Computed values

ferberite (FeO4W) | r²SCAN+U+rVV10 | net moment: 0.00 μB/atom
monoclinic Ca2O6VW in P21/c, #14 | DFT (r2SCAN) | net moment: 0.00 μB/atom
hexagonal Cl3Nd3O6U in P63/m, #176 | r²SCAN+rVV10 (remark: 4f moments left out) | net moment: 0.00 μB/atom
hexagonal ordered Hf0.75Zr0.25N in P63/mmc, #194 | DFT (r2SCAN) | net moment: 0.00 μB/atom
K3AuGe4 in Pmmn | DFT (r2SCAN) | net moment: 0.00 μB/atom
Bi3(TeO6)(BO3) in P63 | hybrid DFT (HSE06) | net moment: 0.00 μB/atom
tetragonal Cu2Si2Y in I4/mmm, #139 | r²SCAN+rVV10 | net moment: 0.00 μB/atom
cubic KClO4 in F-43m | r²SCAN+rVV10 | net moment: 0.00 μB/atom
trigonal Al6Pd5 in P-3m1, #164 | DFT (r2SCAN) | net moment: 0.00 μB/atom
orthorhombic NaH2AsO4·H2O in P212121, #19 | DFT (r2SCAN) | net moment: 0.00 μB/atom
BaCaZr2O6 in I4mm | hybrid DFT (HSE06) | net moment: 0.00 μB/atom
tetragonal Ge2O6Ti in P42/mnm, #136 | r²SCANh | net moment: 0.00 μB/atom
tetragonal In2MgTe4 in I-4, #82 | DFT (r2SCAN) | net moment: 0.00 μB/atom
orthorhombic B4Co2W in Immm, #71 | DFT (r2SCAN) | net moment: 0.00 μB/atom
monoclinic Ir7Ru3 in C2/m, #12 | DFT (r2SCAN) | net moment: 0.00 μB/atom
triclinic CuLi3Nb4O12 in P1, #1 | DFT (r2SCAN) | net moment: 0.00 μB/atom